Calculated properties

Ag2CdGeTe4 [I-4] (temperature: 300) was studied in Boltzmann equation in the hybrid HSE06, where its mean lattice thermal conductivity at 300 K by the Boltzmann equation in HSE06 equals 1.25 W/(m K), its lattice thermal conductivity in its worst direction at 300 K by the Boltzmann equation in HSE06 equals 1.23 W/(m K), its ratio of the best direction's lattice thermal conductivity to the worst's at 300 K by the Boltzmann equation in HSE06 equals 1.06, its mean width of the phonons, as a share of their frequency, at 300 K by the Boltzmann equation in HSE06 equals 4.65 % and its share of the lattice thermal conductivity that is tunnelling between modes at 300 K by the Boltzmann equation in HSE06 equals 6.98 %.

MgCd2Te3 [Imm2] (temperature: 600, bands: hse06, carriers: electrons, doping: 19) was studied in AMSET without the carriers' screening of phonons (r2SCAN's bands fitted to HSE06's, with spin-orbit coupling), where its Seebeck coefficient with 10¹⁹ electrons per cm³ at 600 K by AMSET equals -157 μV/K, its peak power factor with electrons at 600 K by AMSET equals 4.1 μW/(cm K²), its peak power factor with electrons at 600 K by AMSET along the best axis equals 4.2 μW/(cm K²), its ratio of the best axis's peak power factor with electrons at 600 K by AMSET to the worst axis's at that doping equals 1.1 and its peak figure of merit with electrons at 600 K for an assumed lattice equals 0.21.

Within r2SCAN, Na3Ag3W2O6F6 [R-3] is found to have a shear modulus of 15 GPa and a Young's modulus of 41 GPa.

Within r2SCAN, Sr3Pd2P3 [P-62m] is found to have a theoretical band gap of 0.00 eV.